DFT results

Crystal & Symmetry & Method & Remark & ΔHf [eV per atom] \\
\hline
Pd2CuAl3 & P-3m1 & PET-OMat-S (machine-learned potential) & - & -0.66 \\
CuRu5W2 & Amm2 & HSE06 & doubtful: it includes the strain energy of another functional's geometry & 0.00 \\
Pt4HfSe9Te & P3m1 & BEEF-vdW & - & -0.48 \\
Ga3SeS2 & P-1 & HSE06+D3(BJ) & - & -0.78 \\
GaCuPtIr & F-43m & LDA & - & -0.29 \\
Al2Co2LaB & P4/mmm & AM05 & doubtful: it includes the strain energy of another functional's geometry & -0.44 \\
Ba2PI & P-3m1 & r2SCAN & - & -1.73 \\
KSr2O6I & R-3 & LDA & - & -2.18 \\